Q: What does DD-r2SCAN give for a Hg substitutional on Ga in GaInO4Zn (P2/m) (with its cations ordered, net spin 1 μB at charge 0 and 0 μB at charge -1) (remark: such values missed their lab check)?
A: The emission width at 0 K (electron capture at charge 0) is 0.47 eV and the emission width at 0 K (hole capture at charge -1) is 0.42 eV.

Task: estimate the a mean-field microkinetic model on RPBE//rev-vdW-DF2 (worse than guessing on published processes) result for thermal (plasma-free) ALD of Mo on Mo(321), Mo(C6H6)2 + H2O chemistry (doses: 10 Pa for 2 s then 100 Pa for 10 s, with 5 s purges) (remark: this model missed its lab check; every site acts as a step edge in the model; the precursor already loosens a ligand as it lands; the model has no sink for the precursor's carbon, so any that stays limits growth; saturation is unsure, as dense layers rebuild the surface; no growth of Mo, with solid C favoured; that may be false, as this functional puts deposition too far uphill; not yet steady).
Answer: net Mo growth per cycle (200 °C) 0.0075 atoms/nm²

Q: What does transition-state theory on ωB97M-V//r2SCAN+rVV10 with a CCSD(T) cluster correction give for the reaction N-SiH(NMe2)2* + N2H4 → N-SiH(NMe2)(NHNH2)* + HNMe2 (co-reactant's ligand exchange; following N-H* + SiH(NMe2)3 → N-SiH(NMe2)2* + HNMe2; the grafted Si is bonded to one NH of the surface) on beta-Si3N4 (0001) surface, 6.0 NH2/nm² + 6.0 NH/nm² (1.50 nm² cell) (remark: r2SCAN+rVV10 missed its lab check on barriers; a higher saddle may lie on the way)?
A: The log10 of the rate constant of crossing the barrier in s⁻¹ (from the adsorbed state, 300 °C) is -2.7 and the log10 of the rate constant of crossing the barrier in s⁻¹ (from the adsorbed state, 400 °C) is -0.5.

Task: estimate the r2SCAN+rVV10 result for atomic H adsorbed on Si(100)-(2×1), with one OH and one H on each dimer, and every OH on the same side of the row (coverage 0.85 per nm²) (remark: a bond of the surface opens).
Answer: deformation energy of the surface 2.21 eV, interaction energy of the deformed adsorbate and surface -3.51 eV, nonlocal dispersion term of the adsorption energy -0.05 eV, zero-point energy change on adsorption 0.19 eV and highest harmonic wavenumber of the adsorbate 2123 cm-1

Q: What does ωB97X-D3(BJ) give for the gas-phase reaction HF + SiCl(OSiH3)3 → HCl + SiF(OSiH3)3 (second reactant: a molecular model of a chloride; surface modeled: silica)?
A: The reaction entropy at 298 K and 1 bar is -16.2 J/(mol K) and the zero-point contribution to the reaction enthalpy is -2.4 kJ/mol.

Task: estimate the rev-vdW-DF2//r2SCAN+rVV10 result for WF6 adsorbed on a full inhibitor layer of acetic acid (bound by AcOH → C2H3O2* + ½ H2; 5.6 per nm²), less one molecule per cell, on clean TiN(100) (1.78 nm² cell) (remark: not checked against measurements).
Answer: molecular adsorption energy (negative if bound) -1.90 eV

Task: estimate the RPBE ΔSCF on r2SCAN+rVV10 geometries result for an O atom (bonded to C and Hf, and to Cu of the surface; one of 2 alike) of intact adsorbed Hf(OMe)4 on bare Cu(111) (coverage 1.14 per nm²) (remark: not checked against measurements).
Answer: core-level O 1s binding-energy shift (relative to O bonded to C and Hf in gaseous Hf(OMe)4, after adding the adsorbate-free surface's work function) -1.08 eV

Q: What does rev-vdW-DF2 give for the reaction Al(C2H5)2(EtCp)* → Al(C2H5)(EtCp)* + C2H5* on Al/Ir-terminated IrAl(110)?
A: The Al-C distance in the transition state (breaking bond) is 3.53 Å, the magnitude of the transition state's imaginary frequency (rigid slab) is 45 cm-1, the net Bader charge on the adsorbate in the transition state is -0.08 e and the zero-point correction to the forward barrier is -0.08 eV.

Q: What does HSE06-D3//r2SCAN+rVV10 give for Si2Cl6 on a hydroxylated hexagonal La2O3(0001) slab with 10.0 surface OH per nm² (coverage 0.83 per nm², reacted: split into Si2Cl5 (on O) and Cl (on La), 1 Si-Cl bond opened) (remark: not checked against measurements; one of several forms of this termination; the surface is metastable, as it has a lower form; other products may be lower)?
A: The reactive adsorption energy from the gas (negative if exothermic) is -3.68 eV.

Q: What does r2SCAN with HSE06 band edges give for a Ge substitutional on Ti in rutile O2Ti (remark: a charge may not be stable)?
A: The highest stable charge is 1 e and the lowest stable charge is 0.00 e.

Task: estimate the r2SCAN-D4//PBE0-D3(BJ) result for the gas-phase reaction RhCp(cod) → Rh(cod) + Cp (cod: 1,5-cyclooctadiene) (remark: not checked against measurements).
Answer: bond dissociation enthalpy at 298 K 382.6 kJ/mol

Task: estimate the r2SCAN+rVV10 result for H on Sb's site in AlSb (F-43m).
Answer: distance from the H atom to its nearest neighbour, Al (charge +2) 1.61 Å, displacement of the H atom from the lattice site (charge +2) 0.89 Å, distance from the H atom to its nearest neighbour, Al (charge 0) 1.59 Å, displacement of the H atom from the lattice site (charge 0) 1.17 Å, distance from the H atom to its nearest neighbour, Al (charge -1) 1.65 Å and displacement of the H atom from the lattice site (charge -1) 1.29 Å

Q: What does scalar-relativistic r2SCAN give for the K–Bi pair (neutral atoms, isolated) (lowest electronic state found, spin-unrestricted)?
A: The expectation value of S² (0.7 Å apart) is 6.01, the expectation value of S² (0.8 Å apart) is 6.01, the expectation value of S² (0.9 Å apart) is 2.01, the expectation value of S² (1 Å apart) is 0.00, the expectation value of S² (1.1 Å apart) is 0.00 and the expectation value of S² (1.2 Å apart) is 0.00.

Task: estimate the PBE0-D3(BJ)//ωB97X-D3(BJ) result for gaseous TiI2 (name: titanium diiodide) (remark: not checked against measurements).
Answer: adiabatic ionization energy 7.82 eV

Task: estimate the rev-vdW-DF2 result for the elementary step SiI3N(C(CH3)(NCH3))(CH3)* → I* + SiI2N(C(CH3)(NCH3))(CH3)* over Si-terminated RhSi(011) (structure type MnP, b < a < c setting) (remark: this method missed its lab check).
Answer: energy of the transition state relative to the gas-phase reactant -1.50 eV

Q: What does B2GP-PLYP-D3(BJ)//ωB97X-D3(BJ) give for Br⁻ production by DEA to gas-phase SeBr3 with SeBr2 as the neutral fragment (remark: not checked against measurements)?
A: The thermochemical threshold energy at 0 K is -2.52 eV.

Q: What does rev-vdW-DF2 on r2SCAN+rVV10 geometries give for lone Bi atom on a substrate-free pristine 1H-WSe2 single layer (remark: not checked against measurements; assumes that the spin changes freely)?
A: The barrier to pass through the sheet from where it lands is 6.29 eV.

Task: estimate the RPBE//rev-vdW-DF2 result for C5Ti8 (R-3m) (remark: not checked against measurements).
Answer: harmonic free energy of formation at 200 °C -0.718 eV/atom, harmonic free energy of formation at 300 °C -0.714 eV/atom and harmonic free energy of formation at 400 °C -0.709 eV/atom

Q: What does HSE06 ΔSCF give for a Si atom (bonded to 1 O at 1.65 Å and 3 Si at 2.32 to 2.41 Å; 4.0 Å from the defect's centre; 2.7 Å into the Si from the interface) at a regular Si-Si bond with added H (charge -1; 1.6 Å into the Si from the interface) in a stack of (001)Si/SiO2 structure (model no. 2) (remark: atoms' shifts narrowly missed their lab check; one small model of the interface; the frozen core made Si's shifts 12% too large in test molecules)?
A: The core-level Si 2p binding-energy shift (relative to the same atom without the defect) is -0.71 eV.

Task: estimate the r2SCAN+rVV10 result for (In, Nb) co-doped monoclinic ZrO2 (P21/c) with 6.25% In and 6.25% Nb on the cation sites (stress-free, one quasi-random Zr28In2Nb2O64 cell) (remark: not checked against measurements).
Answer: mean optical permittivity 4.96

Q: What does PBEsol on HSE06 geometries give for a F substitutional on O adjacent to an O vacancy in HfO4Zr (Pc) (polar orthorhombic phase, Hf and Zr in alternate (001) planes, charge 0, spin 1/2, on the O site with 2 Hf and 1 Zr at a mean 2.11 Å and the O site with 2 Hf and 2 Zr at a mean 2.19 Å, about C1 symmetry, nucleus: Zr with 7 O at 2.03 to 2.30 Å, 3.56 Å from the atom with the most spin) (remark: not checked against measurements)?
A: The quadrupole coupling eQVzz/h of ⁹¹Zr is 23.6 MHz.

Q: What does HSE06+rVV10 on r2SCAN+rVV10 geometries give for a single Al atom on unsupported pristine single-layer graphene at 6% equibiaxial tensile strain (remark: the same calculation in r2SCAN+rVV10 missed its lab check)?
A: The binding energy (at its deepest site, against the free atom, positive if bound) is 1.61 eV and the energy relative to the free atom (at the transition state for passing through) is 4.02 eV.

Q: What does r2SCAN give for an Al atom dissolved interstitially in amorphous Y2O3 (charge +3, mean over cells) (remark: not checked against measurements; a learned potential made the glass; may be too low, as a lower state was found)?
A: The barrier to migrate 10 Å from its lowest site is 3.81 eV.

Task: estimate the r2SCAN with HSE06 band edges result for an interstitial Cu atom in rhombohedral FOY (remark: a lower state may be missing; such peaks were too low in GaN).
Answer: emission peak if radiative (electron capture at charge +2) 3.84 eV

Task: estimate the PBEsol ΔSCF on r2SCAN+rVV10 geometries result for an O atom (bonded to C, and to Hf of the surface) of intact adsorbed tBuCOOH on HfO2(-111) (monoclinic, hydroxylated, 2.3 terminal OH nm⁻² + 2.3 bridging OH nm⁻²) (coverage 0.76 per nm²) (remark: not checked against measurements; at best metastable, as a reacted form is lower).
Answer: core-level O 1s binding-energy shift (relative to O bonded to C in gaseous tBuCOOH) -0.62 eV

Q: What does r2SCAN with HSE06 band edges give for an Al substitutional on Ta in B-O5Ta2 (C2/c) (remark: a further charge may be stable)?
A: The highest stable charge is 0.00 e and the lowest stable charge is -2 e.

Q: What does ωB97X-D3(BJ) give for gaseous RhMeCl2 (name: dichloro(methyl)rhodium) (remark: a ground state's spin is unsure)?
A: The zero-point energy is 1.053 eV, the lowest harmonic wavenumber is 43 cm-1 and the highest harmonic wavenumber is 3232 cm-1.

Task: estimate the r2SCAN result for an O atom (neighbours Ga at 1.81 Å (which has 4 O), Ga at 1.85 Å (3 O), Zn at 2.00 Å (4 O); 2.78 Å from the defect) at an O vacancy (charge +1; the missing O was bonded to 1 In, 2 Ga and 1 Zn; nearest metals Ga at 1.7 Å, Zn at 2.2 Å, In at 2.6 Å, Ga at 2.8 Å and Ga at 3.1 Å) in amorphous multicomponent oxide with In, Ga and Zn cations in a mole ratio of 1:3:6 (remark: a learned potential made the glass; this form is never the stable one in HSE06).
Answer: net s spin on the atom (in its PAW sphere) 0.004 electrons and net p spin on the atom (in its PAW sphere) 0.044 electrons

Q: What does r2SCAN on HSE06 geometries give for a Sn substitutional on Si adjacent to an O self-interstitial in α-quartz O2Si (charge +2, spin 1, about C1 symmetry, nucleus: Sn with 5 O at 1.88 to 2.39 Å, part of the defect, 3.42 Å from the atom with the most spin)?
A: The net spin on the atom (in its Voronoi cell) is 0.000 electrons.

Task: estimate the r2SCAN + a Boltzmann size-effect model result for GaLi2Pt (F-43m) ((001) top surface, current in that plane and perpendicular to [110], single crystal with fully diffuse surfaces) (remark: not checked against measurements; its bulk resistivity comes from a calculation that missed its lab check).
Answer: square-wire resistivity at 295 K (5 nm wide) 24.6 μΩ cm, square-wire resistivity at 295 K (10 nm wide) 16.5 μΩ cm and square-wire resistivity at 295 K (20 nm wide) 12.4 μΩ cm

Q: What does r2SCAN give for an O atom (bonded to 1 In and 2 Ga; 3.20 Å from the defect) at interstitial H (charge -1; as a hydroxyl; nearest metals Ga at 2.4 Å, Ga at 2.5 Å, Ga at 2.5 Å, Ga at 2.7 Å and In at 3.3 Å) in amorphous multicomponent oxide with In, Ga and Zn cations in a mole ratio of 1:3:2 (remark: not checked against measurements; a learned potential made the glass; it may ionize in a larger cell; metals trap two of the electrons, and in HSE06 such forms are almost never as stable as charge +1; without the cell's charged background, about 0.2 eV higher per unit of positive charge; with the core hole its sign may differ)?
A: The initial-state O 1s binding-energy shift (relative to its element's mean in the defect-free film) is 0.18 eV and the initial-state O 1s binding-energy shift (relative to the same atom without the defect) is 0.13 eV.

Task: estimate the PBEsol on r2SCAN geometries result for an interstitial sodium impurity in amorphous hydrogenated carbon (a-C:H, 36% H) (charge +1, Fermi level at mid-gap, mean over cells' lowest sites) (remark: not checked against measurements; the glass is a bond-switching model).
Answer: solution energy (against bulk Na) 0.14 eV and solution energy (against a free Na atom) -1.02 eV